DFT results

Si dangling bond with three N back-bonds and added SH near the Si₃N₄ interface on the polar faces of GaN, GaN(0001̄)/a-Si₃N₄, N face, interface 2, distance 1.0 Å into a-Si₃N₄ / DFT-r2SCAN (remark: one site in one model; the site was built around H, so may be tight; a lower structure may be missing; a nearby site is lower; a lower state of another sort isn't counted; not checked against measurements) / binding energy (positive if bound) relative to a free SH radical (charge +1 before and after): 0.90 eV
As dangling bond (backed by one As, one Ga and one In) with added SH near the interface of Al₂O₃ on As-terminated In₀.₅Ga₀.₅As(001), top interface Al₂O₃/In₀.₅Ga₀.₅As(001) with As termination, no. 1, 0.9 Å on the In₀.₅Ga₀.₅As side / DFT-r2SCAN (remark: one site in one model; the carrier is trapped on other atoms nearby; the site was built around H, so may be tight; a lower structure may be missing; the passivant also bonds to other atoms; not checked against measurements) / binding energy (positive if bound) relative to a free SH radical (charge 0 before and after): 2.24 eV
a Ga dangling bond (backed by three N) with added SH near the interface of Al2O3 on Al0.25Ga0.75N(0001), 0.8 Å into the Al0.25Ga0.75N from interface 1, the Ga face, (0001), of Al0.25Ga0.75N against Al2O3 / DFT-HSE06 (remark: one site in one model; the site was built around H, so may be tight; a lower structure may be missing; the passivant also bonds to other atoms; the passivant doesn't stay bonded at the defect; the defect moves or rebonds away from this site; a nearby site is lower; a lower state of another sort isn't counted; its depth differs with its charge; not checked against measurements) / binding energy (positive if bound) relative to a free SH radical (charge +1 before and after): 0.14 eV